Computed values

The 108 O atoms in amorphous form of In2O3 (sample 6, generated by quenching, no defect introduced) was studied in r2SCAN (remark: not checked against measurements; a learned potential made the glass), where its standard deviation over atoms of the initial-state O 1s shift equals 0.36 eV, its lowest initial-state O 1s binding-energy shift (relative to their mean) equals -0.95 eV and its highest initial-state O 1s binding-energy shift (relative to their mean) equals 0.74 eV.